Computed values

triclinic CuAg₃Hg₂Si₂S₈ (space group P1, #1), pressurized to 0.5 GPa
functional: PBEsol
harmonic mean of the directional hole effective masses: 0.499 m_e

C14H24Si2 (space group C2/m), at 1.5 GPa
functional: rVV10
remark: doubtful
harmonic mean of the directional hole effective masses: 2.285 m_e

trigonal NaLiZnS₂ (space group P3m1, #156), keeping the NaLiZnSe₂ lattice
functional: TASK
remark: doubtful
harmonic mean of the directional hole effective masses: 1.033 m_e

Ba2SrTi3O9 (space group Cm)
functional: vdW-DF-C09
harmonic mean of the directional hole effective masses: 1.134 m_e

orthorhombic Mg₂CdSe₂Te (space group Cmc2₁, #36)
functional: PBEsol
harmonic mean of the directional hole effective masses: 0.422 m_e

orthorhombic ordered Sr₀.₂Ba₀.₈Se₀.₈S₀.₂ (space group Immm, #71)
functional: r²SCAN
harmonic mean of the directional hole effective masses: 0.541 m_e

tetragonal CSe₂ (space group P4₂/mnm, #136), pressurized to 2 GPa
functional: optB86b-vdW
remark: doubtful
harmonic mean of the directional hole effective masses: 0.636 m_e

monoclinic C₂H₉N₄Te₄P (space group Cc, #9)
functional: LDA
harmonic mean of the directional hole effective masses: 0.818 m_e